Computed values

r²SCAN run on cubic LiNb3O3 (space group Pm-3m), face: (1 0 0) finished: surface energy of the lowest termination of (100) = 0.34 J/m², work function of the lowest termination of (100) = 2.24 eV
r²SCAN run on orthorhombic Ni2RuZnGa2 (space group Pmma) finished: formation energy = -0.3 eV/atom
vdW-DF3-opt2 run on ThTe2I2 (space group C2/m) finished: exfoliation energy = 16.0 meV/Å²
r2SCAN+rVV10 run on orthorhombic AcTaO4 (space group Cmc21) finished: density = 9.29 g/cm³, cohesive energy = 7.51 eV/atom